r2SCAN on HSE06 geometries predicts that an Al substitutional on Ge in α-quartz GeO₂ (#152) (charge +1, spin 1, about C2 symmetry, nucleus: Ge with 4 O at 1.71 to 1.86 Å, 1.86 Å from the atom with the most spin, mean of 2 alike) has a germanium-73 quadrupole coupling constant (QCC) of -49.8 MHz and a site spin magnetisation (Voronoi-cell integration) of -0.013 electrons.